HgSbI (Imma) by DFT-r2SCAN -> enthalpy of formation -0.16 eV per atom
LiMn2Fe4S8 (P-42m) by DFT-r2SCAN -> enthalpy of formation -0.77 eV per atom
BaCr(CO3)2 (I4/m) by r²SCAN+U -> enthalpy of formation -2.06 eV per atom
TaF5 (I4/m) by r²SCAN+U -> enthalpy of formation -3.42 eV per atom [observed: TaF5 (C2/m): formation enthalpy = -1904 kJ/mol (298 K, fluorine bomb calorimetry)]
BeFeF4 (I4_1/amd) by DFT-r2SCAN -> enthalpy of formation -2.89 eV per atom
Ca2LaMg (P4/mmm) by DFT-r2SCAN -> enthalpy of formation 0.04 eV per atom
CaMnSi (I4/mmm) by DFT-r2SCAN -> enthalpy of formation -0.49 eV per atom
MgCrO4 (Cmcm) by DFT-r2SCAN -> enthalpy of formation -2.28 eV per atom [observed: MgCrO4 (phase not stated): formation enthalpy = -318.3 kcal/mol]
Cs3OI (Pm-3m) by DFT-r2SCAN -> enthalpy of formation -1.38 eV per atom
BaIn2O4 (Fd-3m) by DFT-r2SCAN -> enthalpy of formation -2.10 eV per atom
Ag2MnTe2 (Ibam) by r²SCAN+rVV10 -> enthalpy of formation -0.23 eV per atom
CaRu4B4 (P42/n) by DFT-PBE -> enthalpy of formation -0.36 eV per atom
V2ReO6Cl2 (P-3m1) by r²SCAN+rVV10 -> enthalpy of formation -2.06 eV per atom
Li2(N3)Cl (Pmn21) by DFT-PBE -> enthalpy of formation -0.69 eV per atom
CsAu4Sb2 (Cmmm) by r²SCAN+rVV10 -> enthalpy of formation -0.19 eV per atom
CsFePd3As2 (I4/mmm) by DFT-r2SCAN -> enthalpy of formation -0.36 eV per atom